At the TASK level, Ti2TaMo3 (P3m1) shows a density of states N(E) averaged over approximately E_F ± 0.4 eV of 0.886 states/eV per atom. According to r2SCAN+D3(BJ), a neutral vacant Ir site in Sc5IrPt4 (P4/mmm) (40-atom cell) has a density of states N(E) averaged over approximately E_F ± 0.4 eV of 0.585 states/eV per atom.